At the DFT-HSE06 level, C11H10N2O (Cc) shows a computed VBM–CBM gap of 4.58 eV. According to DFT-r2SCAN, Pu2RhCu3 (R-3m) has a computed VBM–CBM gap of 0.00 eV. According to DFT-r2SCAN, SnHf3C (Cmcm) has a computed VBM–CBM gap of 0.00 eV. At the DFT-r2SCAN level, Sn2Mg2Y (Cmcm) shows a computed VBM–CBM gap of 0.00 eV. According to DFT-HSE06, MoBiNa2F8 (P2/m) has a computed VBM–CBM gap of 2.58 eV. According to r2SCAN+rVV10, UMn2K3Se6 (C2/m) has a computed VBM–CBM gap of 0.51 eV. At the DFT-HSE06 level, Na3CO3F (R-3c) shows a computed VBM–CBM gap of 6.35 eV. According to DFT-HSE06, GaHgLiF6 (P-31c) has a computed VBM–CBM gap of 4.75 eV. According to DFT-HSE06, Mo2PaO8 (Cm) has a computed VBM–CBM gap of 1.64 eV. According to DFT-HSE06, Ag2NaK3As2 (Pm) has a computed VBM–CBM gap of 1.54 eV. According to DFT-r2SCAN, Ca4GaSb (Pnma) has a computed VBM–CBM gap of 0.14 eV. At the DFT-HSE06 level, Fe2Ca11N10 (Cm) shows a computed VBM–CBM gap of 1.60 eV.